Calculated properties

r2SCAN+D3(BJ) run on tungsten molybdenum sulfide (WMoS4) (P-6m2), Sb replacing Mo (Sb_{Mo}), 1 in every 4 substituted finished: substitution energy = 5.72 eV
rVV10 run on InB3P2Sb2 (R3m), Cd substituting for In, 1 in 4 (remark: doubtful: it includes the strain energy of another functional's geometry) finished: substitution energy = -0.11 eV
DFT (r2SCAN) run on Zr2W2C3 (R3m), B substituting for C (site 2 of 3), 1 in 12 finished: substitution energy = 0.12 eV
DFT-PBE run on As1 Ga3 P2 (P21), Si replacing Ga (Si_{Ga}) (site 2 of 3), 1 in every 12 substituted (remark: doubtful: it includes the strain energy of another functional's geometry) finished: substitution energy = 1.22 eV
DFT-PBEsol run on zirconium titanium silicide (ZrTiSi2) (Pmn21), Ge replacing Si (Ge_{Si}) (next to 2 Si, 3 Ti and 4 Zr), 1 in every 16 substituted finished: substitution energy = 0.34 eV
DFT (LDA) run on ScSi2TaO8 (I-4m2), Ge substituting for Si (site 1 of 2), 1 in 6 (remark: doubtful: it includes the strain energy of another functional's geometry) finished: substitution energy = 3.87 eV
optB88-vdW run on titanium vanadium silicide (Ti3VSi8) (C222), Hf replacing Ti (Hf_{Ti}) (site 2 of 2), 1 in every 6 substituted (remark: doubtful: it includes the strain energy of another functional's geometry) finished: substitution energy = 0.24 eV
DFT-PBE run on TiTaAl6 intermetallic (Cmmm), vanadium replacing Ta, 1 in every 4 substituted finished: substitution energy = 0.21 eV
DFT-PBEsol run on silver tin selenide (AgSnSe2) (R-3m), Ga replacing Sn (Ga_{Sn}), 1 in every 7 substituted finished: substitution energy = 0.15 eV
DFT-PBEsol run on hafnium titanium nitride (HfTiN2) (P4/mmm), C replacing N (C_{N}) (next to 4 Hf and 2 Ti), +2% biaxial strain in the (001) plane, 1/16 doping finished: substitution energy = 1.66 eV
SevenNet-l3i5 (machine-learned potential) run on SnSi4C5 (P3m1), In substituting for Sn, 1 in 4 finished: substitution energy = 0.37 eV
DFT-PBE run on Hf1 O8 Si2 Zr1 (I-4m2), Ta replacing Hf (Ta_{Hf}), 1 in every 4 substituted (remark: doubtful) finished: substitution energy = 3.86 eV
SevenNet-l3i5 (machine-learned potential) run on MnPtNi6 intermetallic (Fm-3m), Fe replacing Mn (Fe_{Mn}), 1 in every 4 substituted finished: substitution energy = -0.11 eV
DFT (LDA) run on indium gallium aluminum nitride (InGaAlN3) (P3m1), Hg replacing In (Hg_{In}) (site 1 of 2), 1 in every 6 substituted (remark: doubtful: it includes the strain energy of another functional's geometry) finished: substitution energy = 2.89 eV
PBE+D3(BJ) run on Mo2 S1 Se3 (Pmn21), As replacing Se (As_{Se}) (site 1 of 3), 1 in every 12 substituted finished: substitution energy = 1.38 eV
DFT (LDA) run on Hf1 O1 Si1 (P4/nmm), Se replacing O (Se_{O}), 1 in every 8 substituted (remark: doubtful: it includes the strain energy of another functional's geometry) finished: substitution energy = 5.01 eV
PET-MAD-S 1.6 (machine-learned potential) run on LiPF6 (R-3), As substituting for P, 1 in 4 finished: substitution energy = 3.01 eV
revPBE run on cubic SrCl2, S replacing Cl (S_{Cl}), 1 in every 16 substituted finished: substitution energy = 3.42 eV
DFT-PBEsol run on NaLiCr2F8 (Immm), Pb substituting for Cr, 1 in 6 finished: substitution energy = 2.18 eV
PET-MAD-S 1.6 (machine-learned potential) run on yttrium scandium indium nitride (Y2ScInN4) (I-4m2), Mg replacing In (Mg_{In}), 1 in every 4 substituted finished: substitution energy = -1.37 eV
DFT-PBEsol run on W4Mo intermetallic (R-3m), vanadium replacing Mo, 1 in every 7 substituted finished: substitution energy = -0.45 eV
DFT-PBE run on Al3 As4 In2 Sb1 (Cm), Si replacing As (Si_{As}) (site 4 of 4), 1 in every 12 substituted (remark: doubtful) finished: substitution energy = 1.50 eV
DFT-PBE run on Ge1 Si1 (P-6m2), Fe replacing Si (Fe_{Si}), 1 in every 18 substituted finished: substitution energy = 2.03 eV
DFT-PBEsol run on D022 TiAl3, Nb replacing Ti (Nb_{Ti}), 1 in every 9 substituted finished: substitution energy = -0.09 eV